First-principles data

We ran G₀W₀@r²SCAN on NaNdO₂ in I4₁/amd (start: r²SCAN) (remark: 4f levels left out) and found that its lowest direct r2SCAN+G0W0 bandgap is 5.65 eV and its difference between the direct and fundamental band gaps (G0W0 from r2SCAN) is 0.04 eV. We ran G₀W₀@r²SCAN on Ti₃SnO₈ in P2 (start: r²SCAN) and found that its lowest direct r2SCAN+G0W0 bandgap is 4.42 eV and its difference between the direct and fundamental band gaps (G0W0 from r2SCAN) is 0.20 eV.